Simulation summary

| crystal | space group | theory | formation enthalpy [eV/atom] | experiment |
|---|---|---|---|---|
| Ir1 S3 Sn1 | P2<sub>1</sub>/m | r2SCAN+rVV10 | -0.43 | - |
| Cu3 Ni1 Y2 | Pmm2 | r2SCAN meta-GGA | -0.26 | - |
| La3Mg3Au2In | P-62m | r2SCAN meta-GGA | -0.61 | - |
| Cu2 Dy1 O4 Tm1 | P-3m1 | r2SCAN meta-GGA | -2.64 | - |
| Br6 Cu1 K1 Tl1 | P1 | r2SCAN+rVV10 | -0.81 | - |
| KSrCrBr6 | P-31c | r2SCAN+U+rVV10 | -1.64 | - |
| Eu1 Hf1 Rh2 | P4/mmm | r2SCAN meta-GGA | -0.75 | - |
| Mn1 O6 Ra2 Th1 | Fm-3m | r2SCAN+U | -3.04 | - |
| Ba2In6Sn3 | P-62m | r2SCAN meta-GGA | -0.33 | - |
| P1 S5 Tl1 Zr1 | P-1 | r2SCAN+rVV10 | -0.94 | - |
| Ge1 Ta2 | Pnma | r2SCAN meta-GGA | -0.38 | - |
| Ag1 Al2 Sc1 | Pnma | r2SCAN meta-GGA | -0.38 | - |
| CoPt | R-3m | r2SCAN meta-GGA | -0.02 | CoPt (P4/mmm): formation enthalpy = -26.8 kJ/mol (ordered) |
| As1 N1 O1 U2 | P3m1 | r2SCAN meta-GGA | -2.13 | - |
| Sb3 V1 Y1 | Pbcm | r2SCAN meta-GGA | -0.64 | - |
| Cu6 Mg1 S6 | R-3m | r2SCAN meta-GGA | -0.47 | - |
| La5RhSe4 | I4/mmm | r2SCAN+rVV10 | -1.94 | - |
| C<sub>9</sub>H<sub>19</sub>AlN<sub>2</sub> | Pmmn | r2SCAN+rVV10 | -0.18 | - |
| Na2InAsTe4 | P2/m | r2SCAN+rVV10 | -0.55 | - |
| Co2 Ga1 Sb1 V2 | I-42d | r2SCAN meta-GGA | -0.22 | - |
| La2ScSn2 | Immm | r2SCAN meta-GGA | -0.81 | - |
| Br1 I2 Rb3 | Immm | r2SCAN+rVV10 | -1.79 | - |
| Li1 Pb1 Yb1 | P-6m2 | r2SCAN meta-GGA | -0.59 | - |
| Eu1 F6 Fr3 | R-3m | r2SCAN meta-GGA | -3.29 | - |
| Al1 Cs1 Na2 Sb2 | Ibam | r2SCAN+rVV10 | -0.50 | - |
| F8 O2 Re1 Sb1 | P2<sub>1</sub>/c | r2SCAN+rVV10 | -2.32 | - |
| Br2 Cl1 V1 | Cmcm | r2SCAN+U+rVV10 | -1.16 | - |
| Ag1 Np2 S6 Tl3 | C2/m | r2SCAN+rVV10 | -1.12 | - |
| As2 Cd1 K4 | R-3m | r2SCAN+rVV10 | -0.53 | - |
| In1 Ni1 Pd1 Y1 | F-43m | r2SCAN meta-GGA | -0.59 | - |
| Ag1 La4 Ru2 | P1 | r2SCAN meta-GGA | -0.24 | - |
| Pa1 S3 | P2<sub>1</sub>/m | r2SCAN+rVV10 | -1.55 | - |